First-principles data

MgSc2O [R-3m] | HSE12 | second-order elastic constant C13: 33.19 GPa | second-order elastic constant C33: 167.9 GPa | second-order elastic constant C44: 39.74 GPa | Poisson's ratio from the Hill-averaged bulk and shear moduli: 0.243 | longitudinal sound speed in the polycrystalline material: 6.978 km s⁻¹ | speed of sound (shear waves, polycrystal): 4.066 km s⁻¹
Au3Cu [I4/mmm] | r²SCAN | second-order elastic constant C13: 142.0 GPa | second-order elastic constant C33: 181.4 GPa | second-order elastic constant C44: 33.93 GPa | Poisson's ratio from the Hill-averaged bulk and shear moduli: 0.447